Simulation summary

PbGa₂Br₆ (R3, #146), -1.5% biaxial strain in the (0001) plane
functional: r2SCAN+D3(BJ)
lowest zone-center optical phonon frequency (negative if imaginary): 25.91 cm⁻¹

Ga2MoWO8F2 (P-4m2), +1.6% uniaxial strain along [100]
functional: DFT-PBEsol
lowest zone-center optical phonon frequency (negative if imaginary): -49.24 cm⁻¹

AlGa₂LaSb₄ (C2/m, #12)
functional: DFT-PBEsol
lowest zone-center optical phonon frequency (negative if imaginary): -35.42 cm⁻¹

ZnCo₃ (P4/mmm, #123)
functional: DFT-PBEsol
lowest zone-center optical phonon frequency (negative if imaginary): 143.6 cm⁻¹

SbCrF6 (R-3)
functional: PBEsol+U
lowest zone-center optical phonon frequency (negative if imaginary): 123.0 cm⁻¹

Al₄CuRh₂ (P4/mmm, #123)
functional: DFT-PBEsol
lowest zone-center optical phonon frequency (negative if imaginary): 109.2 cm⁻¹
e-ph resistivity at 300 K (I ∥ ab): 12.88 μΩ-cm
e-ph resistivity at 300 K (I ∥ c): 15.51 μΩ-cm
electron-phonon coupling strength λ: 0.540
mean free path l_e of conduction electrons at 300 K: 7.154 nm

Ga₃NAs₂ (P3m1, #156), -1.2% biaxial strain in the (10-10) plane
functional: DFT-PBEsol
lowest zone-center optical phonon frequency (negative if imaginary): 50.52 cm⁻¹

Na₂TeF₆ (P3̄1m, #162)
functional: SevenNet-l3i5+D3(BJ) (machine-learned potential)
lowest zone-center optical phonon frequency (negative if imaginary): -30.12 cm⁻¹

hexagonal BaBr2 (P-62m)
functional: DFT-PBEsol
lowest zone-center optical phonon frequency (negative if imaginary): 39.63 cm⁻¹
mean electronic dielectric constant ε_∞: 3.896
zero-frequency electronic refractive index (directional average): 1.974
birefringence n_∥ − n_⊥ relative to the optic axis: -0.029
observed: BaBr2 (orthorhombic, Pnma): refractive index 1.75 (at 589 nm)

AuPdSrSi₂ (I4̄m2, #119), -1.2% uniaxial strain along [110]
functional: DFT-HSE06
lowest zone-center optical phonon frequency (negative if imaginary): 62.57 cm⁻¹

LaZrAg2Sb2 (P-3m1)
functional: DFT-HSE06
lowest zone-center optical phonon frequency (negative if imaginary): 59.08 cm⁻¹

AlMnRh₂ (P4/mmm, #123)
functional: DFT-PBEsol
lowest zone-center optical phonon frequency (negative if imaginary): 141.9 cm⁻¹

Sn₂Rh (I4/mcm, #140), +2% biaxial strain in the (001) plane
functional: DFT-HSE06
lowest zone-center optical phonon frequency (negative if imaginary): 74.31 cm⁻¹

Mg₂NaKGe₄O₁₀F₂ (C2/m, #12), on the lattice of KNaMg2Si4O10F2
functional: DFT-PBEsol
lowest zone-center optical phonon frequency (negative if imaginary): 68.10 cm⁻¹

zinc-blende GaSb (F-43m), +3.6% shear strain between [001] and [110]
functional: DFT-r2SCAN
lowest zone-center optical phonon frequency (negative if imaginary): 218.3 cm⁻¹
mean phonon thermal conductivity κ_ph at a temperature of 300 K: 35.25 W/(m·K)
isotopically pure lattice thermal conductivity κ_pure at 300 K, averaged over x, y and z: 36.14 W/(m·K)
observed: unstrained GaSb (cubic, F-43m): thermal conductivity 0.33 W/(cm K), or 33 W/(m K) (300 K)

Cr₄MnCaSe₈ (F4̄3m, #216)
functional: DFT-HSE06
lowest zone-center optical phonon frequency (negative if imaginary): 83.29 cm⁻¹

H₄SnP₂F₂ (C2/m, #12), -1% biaxial strain in the (001) plane
functional: rVV10
lowest zone-center optical phonon frequency (negative if imaginary): 42.40 cm⁻¹

SnCa₃Sr₃S₈ (R3̄m, #166)
functional: DFT-PBEsol
lowest zone-center optical phonon frequency (negative if imaginary): 71.14 cm⁻¹

indium oxide (Pbcn, #60), +0.75% uniaxial strain along [010]
functional: DFT-PBEsol
lowest zone-center optical phonon frequency (negative if imaginary): 92.65 cm⁻¹

Ta4GaAlC2 (P-6m2)
functional: PET-OMat-S (machine-learned potential)
lowest zone-center optical phonon frequency (negative if imaginary): 58.39 cm⁻¹

AlCuC₄N₄ (P4̄3m, #215)
functional: DFT-r2SCAN
lowest zone-center optical phonon frequency (negative if imaginary): 63.62 cm⁻¹
mean electronic dielectric constant ε_∞: 2.757
zero-frequency electronic refractive index (directional average): 1.661
birefringence n_∥ − n_⊥ relative to the optic axis: 0.000

SnSi3 (R-3m)
functional: GFN1-xTB (tight binding)
lowest zone-center optical phonon frequency (negative if imaginary): 41.06 cm⁻¹

AlWMo (I4mm, #107)
functional: DFT-PBEsol
lowest zone-center optical phonon frequency (negative if imaginary): 165.2 cm⁻¹
e-ph resistivity at 300 K (I ∥ ab): 54.32 μΩ-cm
e-ph resistivity at 300 K (I ∥ c): 32.33 μΩ-cm
electron-phonon coupling strength λ: 1.181
mean free path l_e of conduction electrons at 300 K: 2.921 nm

Zn₃HgS₂Se₂ (Pm, #6), +1% uniaxial strain along [100]
functional: MACE-MPA-0 (machine-learned potential)
lowest zone-center optical phonon frequency (negative if imaginary): 31.63 cm⁻¹

indium niobate (F4̄3m, #216)
functional: BEEF-vdW
lowest zone-center optical phonon frequency (negative if imaginary): -33.26 cm⁻¹

Sn₂BaO₃ (C2/c, #15)
functional: DFT-PBEsol
lowest zone-center optical phonon frequency (negative if imaginary): 40.77 cm⁻¹
mean electronic dielectric constant ε_∞: 6.204
zero-frequency electronic refractive index (directional average): 2.491

VPd7 (Fm-3m)
functional: HISS
lowest zone-center optical phonon frequency (negative if imaginary): 95.06 cm⁻¹

Hg₆STe₅ (C222, #21)
functional: DFT-PBEsol
lowest zone-center optical phonon frequency (negative if imaginary): 17.47 cm⁻¹
mean phonon thermal conductivity κ_ph at a temperature of 300 K: 0.606 W/(m·K)
isotopically pure lattice thermal conductivity κ_pure at 300 K, averaged over x, y and z: 0.607 W/(m·K)

Ba4Mg2BiAsSb2 (Pm)
functional: PET-MAD-S 1.6 (machine-learned potential)
lowest zone-center optical phonon frequency (negative if imaginary): 43.10 cm⁻¹

lithium monoboride (P6₃/mmc, #194), on the lattice of IrB
functional: DFT-PBEsol
lowest zone-center optical phonon frequency (negative if imaginary): -409.4 cm⁻¹

PbSn₂Si (P3m1, #156)
functional: DFT-HSE06
lowest zone-center optical phonon frequency (negative if imaginary): 24.52 cm⁻¹

PdPt₆Ti (P4/mmm, #123), -1% biaxial strain in the (001) plane
functional: MACE-MPA-0 (machine-learned potential)
lowest zone-center optical phonon frequency (negative if imaginary): 77.79 cm⁻¹